Simulation summary

AlMn6BSb (P-6, #174), FM state; DFT-LDA; magnetic moment: 1.04 μB/atom
FeAuTe2 (Cm, #8), uniaxial [100] strain of +3%; GGA-PBEsol; magnetic moment: 0.00 μB/atom
Fe7Cr5Y (Imm2, #44), under biaxial strain of +2% in the (001) plane; GGA-PBEsol; magnetic moment: 0.57 μB/atom
La2Ni5Si4 (Fmmm); GGA-PBE; magnetic moment: 0.00 μB/atom